Calculated properties

SrIn4Ga3 (P4/mmm) by DFT-r2SCAN → lightness in the CIE L*a*b* color space 85, CIELAB a* -1, yellowness (b*) -3, CIELAB chroma C* 3
MnTi(SO4)3 (R3c) by r²SCAN+U → largest sphere-integrated spin magnetic moment 4.27 Bohr magnetons, average spin splitting within 1 eV below the valence band maximum 0.000 eV, average spin splitting in the lowest 1 eV of unoccupied states 0.001 eV, stabilization energy of the best altermagnetic state over the best competing magnetic state 0.6 meV per magnetic atom
SrAg4In2Al (R-3m) by DFT-r2SCAN → optical dielectric constant (real part, 633 nm) -13, imaginary part of the dielectric function at 633 nm 22
Li2PdGa (F-43m) by DFT-r2SCAN → free-carrier plasma energy without interband screening 7.60 eV, lowest plasmon frequency 7.46 eV, LSPR quality factor −ε′/ε″ (λ = 633 nm) 4.0, solar absorptance at zero transmittance 17 %, T_vis of a 10 nm film 55 %, ⟨ε_2^inter⟩ (800–2500 nm) 25